With r2SCAN+rVV10, we obtain for Lu-doped monoclinic HfO₂ (P21/c) with Lu on 6.25% of cation sites and charge-compensating vacancies on 1.56% of O sites (in-plane lattice fixed to the polar phase's (001) plane at -2% biaxial strain, most stable orientation of this phase, one Hf₃₀Lu₂O₆₃ special quasirandom structure) a mean net Bader charge of Lu of 2.19 e, a mean net Bader charge of Hf of 2.71 e and a mean net Bader charge of O of -1.36 e.